Simulation summary

## Ga6Al2N3As5 in P1, C substituting for N (site 2 of 3), 1 in 6
SevenNet-0 (machine-learned potential) results
substitution energy E<sub>sub</sub>: 1.69 eV

## Sn<sub>2</sub>In<sub>6</sub>Ag<sub>2</sub>Au<sub>3</sub>Cu<sub>3</sub> in Fmm2, No. 42
SG4 results
remark: doubtful: it includes the strain energy of another functional's geometry
formation enthalpy: -0.08 eV/atom

## Si<sub>2</sub>GeN<sub>4</sub> in P2<sub>1</sub>/m, No. 11, (010) facet, 4.4 Å film
r2SCAN meta-GGA results
mean nearest-neighbour distance: 1.691 angstrom
slab thickness d between the centres of the outermost atoms: 3.635 angstrom
shortest nearest-neighbor distance: 1.605 angstrom

## InZr<sub>3</sub>Hf<sub>3</sub> in P6<sub>3</sub>/m, No. 176, substitutional lead on the indium site, 1 in 4
r2SCAN+rVV10 results
average DOS within approximately ±0.4 eV of the Fermi level: 0.935 states/eV per atom

## SnCu<sub>2</sub>Sr in P6<sub>3</sub>/mmc, No. 194, (11-20) facet, 8.8 Å film
rev-vdW-DF2 results
surface energy per unit area: 0.86 J/m²

## Ag<sub>3</sub>Pd<sub>4</sub> in I4/mmm, No. 139, (001) facet, 14.0 Å film
rev-vdW-DF2 results
remark: doubtful: it includes the strain energy of another functional's geometry
surface energy per unit area: 1.14 J/m²

## CuZr<sub>4</sub>C<sub>2</sub>N in R-3m, No. 166, neutral nitrogen antisite on the carbon site, 32-atom cell
optPBE-vdW results
remark: doubtful: the cells may differ in a second way, such as a distortion that only some of them made, so their differences needn't come from the stated change
average DOS within approximately ±0.4 eV of the Fermi level: 0.496 states/eV per atom

## ordered Sc<sub>1.5</sub>Al<sub>0.5</sub>N in P6<sub>3</sub>/mmc, No. 194
r2SCAN+D3(BJ)-ATM results
average DOS within approximately ±0.4 eV of the Fermi level: 0.324 states/eV per atom

## CdZn3Se4 in Pmm2, neutral Se vacancy (next to 1 Cd and 3 Zn), 32-atom cell
r2SCAN meta-GGA results
mean outward relaxation of the nearest neighbours around the defect: -0.137 angstrom
largest displacement of a host atom: 0.975 angstrom

## AlAu<sub>4</sub>Sc<sub>2</sub>Mg in R-3m, No. 166, neutral magnesium vacancy, 32-atom cell
HSE03 results
average DOS within approximately ±0.4 eV of the Fermi level: 0.389 states/eV per atom

## WMoSSe3 in Pmm2, Sb substituting for S, 1 in 8
r2SCAN+D3(BJ) results
remark: doubtful
total magnetic moment per cell: 0.250 μ_B
maximum spin magnetic moment on a single atom: 0.049 μ_B

## As<sub>2</sub>SSe<sub>2</sub> in P-1, No. 2
HSE06+D3(BJ) results
theoretical largest eigenvalue gap in the neighborhood of the Fermi level: 1.013 eV
theoretical E<sub>gap</sub> (HOMO-LUMO): 1.013 eV
lab value: As2SSe2 (amorphous): optical gap = 1.94 eV

## Al<sub>7</sub>P<sub>3</sub>As<sub>3</sub>Sb in Imm2, No. 44, neutral phosphorus vacancy (site 1 of 3), 28-atom cell, from the pure elements
optB88-vdW results
remark: doubtful: it includes the strain energy of another functional's geometry
formation energy E<sub>f</sub>: 3.78 eV

## In8P3As5 in Cm, Pb substituting for In (site 6 of 6), 1 in 16
DFT-LDA results
theoretical E<sub>gap</sub> (HOMO-LUMO): 0.000 eV

## Zn<sub>5</sub>ScMg<sub>4</sub> in P4/mmm, No. 123, (110) facet, 9.2 Å film
HSE06 hybrid DFT results
theoretical bandgap: 0.00 eV

## Sr2RhPt3Si4 in P-4m2, neutral Rh interstitial, 30-atom cell
DFT (PBEsol) results
average DOS within approximately ±0.4 eV of the Fermi level: 0.466 states/eV per atom

## tetragonal V<sub>2</sub>ZnO<sub>4</sub>, substitutional tantalum on the vanadium site, 1 in 8
HSE06 hybrid DFT results
remark: not the ground state
average DOS within approximately ±0.4 eV of the Fermi level: 0.075 states/eV per atom
spin polarization around the Fermi energy: 99.74 %
total magnetic moment per cell: 16 μ_B
maximum spin magnetic moment on a single atom: 2.260 μ_B

## ZnCsAs in C2/m, No. 12, substitutional tin on the arsenic site, 1 in 12
HSE06 hybrid DFT results
theoretical E<sub>gap</sub> (HOMO-LUMO): 0.000 eV

## Pt<sub>2</sub>ScLa<sub>2</sub> in P4/mbm, No. 127
r2SCAN meta-GGA results
a: 7.722 angstrom
length of lattice vector c: 4.180 angstrom

## FeNi<sub>3</sub> in P4/nmm, No. 129, (100) facet, 3.7 Å film
DFT (PBEsol) results
work function Φ: 4.49 eV

## Ba2Mg6In in C2/m
optB88-vdW results
remark: doubtful
average DOS within approximately ±0.2 eV of the Fermi level: 0.555 states/eV per atom

## InPd<sub>3</sub>Hf<sub>2</sub> in P-3m1, No. 164, (10-10) facet, 8.0 Å film
DFT (PBEsol) results
average DOS within approximately ±0.2 eV of the Fermi level: 0.757 states/eV per atom

## TiCuCsSe<sub>3</sub> in P2<sub>1</sub>/m, No. 11
DFT (PBEsol) results
G<sub>H</sub>: 19.30 GPa
isotropic Young's modulus in the Voigt–Reuss–Hill (VRH) scheme: 48.93 GPa
highest zone-center phonon frequency of the computed cell: 292.4 cm^-1
median photon energy of the optical transitions: 2.418 eV
Hill-averaged Poisson ratio: 0.267
speed of sound (longitudinal, polycrystalline): 3.373 km/s

## ordered Mg<sub>0.75</sub>Zn<sub>0.25</sub>Se in I-42m, No. 121
SCAN+rVV10 results
formation enthalpy: -1.25 eV/atom